{"compound": "CsDySiS4", "space_group": "P2_12_12_1", "method": "r²SCAN+rVV10 shifted to the HSE06 gap", "static index of refraction (electronic only)": 2.14, "electronic contribution to the dielectric constant": 4.58, "refractive index at 589 nm": 2.21, "long-wavelength refractive-index anisotropy": 0.062, "Δn(589 nm)": 0.075, "Vd": 22}